| crystal | symmetry | system | theory | density of states within about 0.2 eV of the Fermi level [states/eV per atom] |
|---|---|---|---|---|
| MgSc2Hf | P4/mmm | (110) face, 4.5 Å thin film | HSE | 0.887 |